[r2SCAN+rVV10 with HSE06 band edges] Ia-3 Gd2O3(110) on F-43m AlP(110) (remark: 4f levels left out): valence band lineup (film measured from the substrate) = -2.59 eV, conduction band lineup (film measured from the substrate) = 0.534 eV
[r2SCAN+rVV10 with HSE06 band edges] tetragonal GeO2(100) covered by cubic BaF2(111), lattice match 2: valence band lineup (film measured from the substrate) = -1.24 eV, conduction band lineup (film measured from the substrate) = 3.84 eV
[r2SCAN+rVV10 with HSE06 band edges] rhombohedral LiCoO2(0001) covered by HfO2(011) (Pbca): valence band lineup (film measured from the substrate) = -0.614 eV, conduction band lineup (film measured from the substrate) = 1.14 eV
[r2SCAN+rVV10 with HSE06 band edges] Fm-3m LiF(100) on Pm-3m ScF3(100): valence band lineup (film measured from the substrate) = 2.90 eV, conduction band lineup (film measured from the substrate) = 5.96 eV